monoclinic Ag<sub>2</sub>CeK<sub>2</sub>S<sub>4</sub> in C2/m, -4.5% axial strain in the [001] direction
functional: PET-OMat-S+D3(BJ) (machine-learned potential)
strain energy: 8.087 meV per atom
stress along the uniaxial loading direction (positive for tension): -2.437 GPa

hexagonal Mg<sub>2</sub>SnF<sub>6</sub> in P-62m, uniaxially strained by +1% along [0001], zero transverse strain
functional: LDA
strain energy: 0.194 meV per atom
stress along the uniaxial loading direction (positive for tension): 1.158 GPa

tetragonal Pd<sub>3</sub>AuY<sub>2</sub> in P4mm, +1.5% axial strain in the [100] direction
functional: r2SCAN
strain energy: 0.889 meV per atom
stress along the uniaxial loading direction (positive for tension): 0.932 GPa

rhombohedral ordered CaNiSi<sub>0.75</sub>Ge<sub>0.25</sub> in R3, (0001) in-plane biaxial strain of +4.5%
functional: SevenNet-0 (machine-learned potential)
strain energy: 17.50 meV per atom
⟨σ<sub>∥</sub>⟩ (tension positive): 3.011 GPa

tetragonal NpOSe in P4/nmm, +1.6% axial strain in the [100] direction
functional: MACE-MPA-0 (machine-learned potential)
strain energy: 1.698 meV per atom
stress along the uniaxial loading direction (positive for tension): 1.927 GPa

rhombohedral ordered PbS<sub>0.5</sub>Te<sub>0.5</sub> in R3m, (0001) in-plane biaxial strain of +0.5%
functional: r2SCAN
strain energy: 0.326 meV per atom
⟨σ<sub>∥</sub>⟩ (tension positive): 0.356 GPa

orthorhombic Cr<sub>2</sub>BaO<sub>5</sub> in Pmmn, uniaxially strained by +4.5% along [001], zero transverse strain
functional: r2SCAN
remark: doubtful: two programs disagree under PBEsol
strain energy: 5.764 meV per atom

orthorhombic VTaIn<sub>6</sub>O<sub>8</sub> in Pmm2, (001) in-plane biaxial strain of -1.6%
functional: r2SCAN
strain energy: 2.199 meV per atom
⟨σ<sub>∥</sub>⟩ (tension positive): -1.107 GPa

trigonal Cd<sub>2</sub>SrAs<sub>2</sub> in P-3m1, uniaxially strained by +1.6% along [0001], zero transverse strain
functional: r2SCAN
strain energy: 1.425 meV per atom
stress along the uniaxial loading direction (positive for tension): 1.347 GPa

4H-Ge in P6<sub>3</sub>/mmc, under +4.5% shear between [11-20] and [1-100]
functional: TPSS
strain energy: 6.915 meV per atom
stress in shear: 2.064 GPa

monoclinic NbBiO<sub>4</sub> in C2/c, under biaxial strain of +1.5% in the (010) plane, other dimensions fixed
functional: PBEsol
strain energy: 6.175 meV per atom
⟨σ<sub>∥</sub>⟩ (tension positive): 5.156 GPa

monoclinic AlGa<sub>6</sub>N<sub>2</sub>As<sub>5</sub> in Cm, -3.6% axial strain in the [010] direction
functional: GFN1-xTB (tight binding)
strain energy: 8.534 meV per atom
stress along the uniaxial loading direction (positive for tension): -3.920 GPa

GaS in R-3m, +1.2% uniaxial strain along [11-20]
functional: PET-OMAD-S+D3(BJ) (machine-learned potential)
strain energy: 0.921 meV per atom
stress along the uniaxial loading direction (positive for tension): 1.211 GPa

monoclinic NbGaO<sub>4</sub> in C2/m, +0.75% axial strain in the [100] direction
functional: r2SCAN
strain energy: 0.462 meV per atom
stress along the uniaxial loading direction (positive for tension): 1.404 GPa

tetragonal GaInCuAgSe<sub>4</sub> in I-4, under biaxial strain of +3% in the (100) plane, other dimensions fixed
functional: PBEsol
strain energy: 16.25 meV per atom
⟨σ<sub>∥</sub>⟩ (tension positive): 3.462 GPa

tetragonal TiHfSr<sub>3</sub>O<sub>7</sub> in I4mm, (110) in-plane biaxial strain of +0.75%
functional: SevenNet-0 (machine-learned potential)
strain energy: 1.220 meV per atom
⟨σ<sub>∥</sub>⟩ (tension positive): 1.820 GPa

tetragonal Ni<sub>4</sub>Ta<sub>3</sub> in I4/mmm, -2% axial strain in the [100] direction
functional: EAM (force field)
strain energy: -1.208 meV per atom
stress along the uniaxial loading direction (positive for tension): 1.459 GPa

rhombohedral Hg<sub>2</sub>CdS<sub>2</sub>Se in R3m, under biaxial strain of -2.25% in the (0001) plane, other dimensions fixed
functional: r2SCAN+D4
strain energy: 11.96 meV per atom
⟨σ<sub>∥</sub>⟩ (tension positive): -3.186 GPa

SbSe2 in C2/m, -1% biaxial strain in the (001) plane
functional: PET-OMAD-S+D3(BJ) (machine-learned potential)
strain energy: 1.478 meV per atom
⟨σ<sub>∥</sub>⟩ (tension positive): -0.976 GPa

Cu2Al5 in R-3m, -1.6% biaxial strain in the (0001) plane
functional: SevenNet-l3i5 (machine-learned potential)
strain energy: 3.341 meV per atom
⟨σ<sub>∥</sub>⟩ (tension positive): -2.430 GPa

monoclinic TiW<sub>2</sub>S<sub>5</sub>Te in Cm, (001) in-plane biaxial strain of -1%
functional: PET-OMat-S+D3(BJ) (machine-learned potential)
strain energy: 1.399 meV per atom
⟨σ<sub>∥</sub>⟩ (tension positive): -1.209 GPa

orthorhombic InPd<sub>5</sub> in Cmmm, under +1.2% shear between [010] and [100]
functional: PET-OMAD-S (machine-learned potential)
strain energy: 0.527 meV per atom
stress in shear: 0.927 GPa

Ti3PtS8 in R-3m, +4.5% biaxial strain in the (0001) plane
functional: rev-vdW-DF2
strain energy: 29.66 meV per atom
⟨σ<sub>∥</sub>⟩ (tension positive): 5.346 GPa

monoclinic CuCo<sub>5</sub> in P2/m, (010) in-plane biaxial strain of -3%
functional: MEAM (force field)
strain energy: 21.66 meV per atom
⟨σ<sub>∥</sub>⟩ (tension positive): -10.43 GPa